Simulation summary

diamond cubic Si (Fd-3m), Mo on Si's site, charge -1, spin 1/2, about D2d symmetry, nucleus: Si with 4 Si at 2.35 to 2.36 Å, 3.87 Å from the atom with the most spin, mean of 8 alike | r2SCAN on HSE06 geometries | spin-up minus spin-down electron count in the atom's Voronoi cell: 0.005 electrons